Calculated properties

## Nb4InGeN2 (P-6m2, #187)
HSE06 hybrid DFT results
remark: doubtful: it includes the strain energy of another functional's geometry
ΔHf: -0.7 eV per atom

## Zn2CdC3N6 (C2/m, #12)
r2SCAN meta-GGA results
mean separation ⟨d⟩ between cadmium and its 6 closest neighbors: 2.351 angstrom
mean separation ⟨d⟩ between zinc and its 6 closest neighbors: 2.187 angstrom

## Pt3Au2 (P-3m1)
PET-OMAD-S (machine-learned potential) results
G_Hill: 41.51 GPa
Young's modulus E in the Hill approximation: 117.4 GPa
elastic stiffness coefficient c11: 344.1 GPa
elastic stiffness coefficient c12: 199.1 GPa
elastic stiffness coefficient c13: 171.7 GPa
elastic stiffness coefficient c33: 283.1 GPa

## Zn4SSeTe2 (Cm, #8), +3% uniaxial deformation along [010]
DD-r2SCANH results
calculated direct band gap: 1.538 eV

## A15 Mo3Si (Pm-3n), on the lattice of Ti3Si
DFT-LDA results
density of electronic states g(E) within roughly 0.2 eV on either side of the Fermi level: 0.498 states/eV per atom

## Si2Ge3C (Cm, #8)
PET-OMAD-S (machine-learned potential) results
B0: 100 GPa

## CaAlGa3O7 (P1, #1), -1% uniaxial deformation along [010]
DD-RSH-CAM results
calculated direct band gap: 6.981 eV

## Mo2IrNi (Cmmm, #65)
GGA-PBEsol results
B0: 300 GPa

## HfAu4Al3 (P4/mmm)
r2SCAN meta-GGA results
ΔHf: -0.4 eV per atom

## NbTi2CN2 (Amm2, #38)
HISS+SOC results
calculated electronic band gap: 0.0 eV

## SrMn2P2 (P-3m1, #164), at the lattice parameters of CaMn2P2
PBEsol+U+SOC results
density of electronic states g(E) within roughly 0.2 eV on either side of the Fermi level: 0.692 states/eV per atom
largest local spin magnetic moment μ_spin: 1.609 μB
maximum magnitude of the site-projected orbital moment: 0.008 μB

## Pb6S2Se3Te (P2/m, #10)
r2SCAN+rVV10 results
ΔHf: -0.7 eV per atom

## Zn2Cu (P4/nmm, #129), at the lattice parameters of Ag2Cu
HSE06 hybrid DFT results
lowest optical phonon frequency at Γ (imaginary shown as negative): 35.79 1/cm

## CoPtAl5 (Cm)
r2SCAN meta-GGA results
cell volume per atom: 14 Å3/atom

## CuCo2Al3 (P4/mmm)
MS2 results
remark: doubtful: it includes the strain energy of another functional's geometry
ΔHf: -0.5 eV per atom

## KNa2Au3SbAs (R3m, #160)
N12-SX results
cell volume per atom: 26 Å3/atom

## CuGeSiP3 (Cm, #8)
HSE06 hybrid DFT results
remark: doubtful
calculated electronic band gap: 0.4 eV

## TiCr5 (C2/m, #12), -1.6% (010) biaxial strain
GGA-PBEsol results
density of electronic states g(E) within roughly 0.2 eV on either side of the Fermi level: 0.642 states/eV per atom
energy relative to the unstrained structure: 6.752 meV/atom
avg. in-plane stress (+ = tension): -5.834 GPa

## CuHg2GaS4 (I-4, #82)
MVS results
me*: 0.13 m_e

## LaYCN2O2 (P3m1), at 20 GPa
HSE06 hybrid DFT results
remark: without LO-TO splitting
ω_max(Γ): 2268 1/cm

## LaPd2Cd (R-3m, #166)
SCAN+rVV10 results
ΔHf: -0.7 eV per atom

## HfZrS3Se (Pm)
optPBE-vdW results
cell volume per atom: 24 Å3/atom

## VPd (Pmma, #51), +1.5% uniaxial deformation along [100]
r2SCAN meta-GGA results
calculated electronic band gap: 0.0 eV

## BaSr3Cl4Br4 (I4mm, #107)
GGA-PBEsol results
remark: without LO-TO splitting
ω_max(Γ): 182 1/cm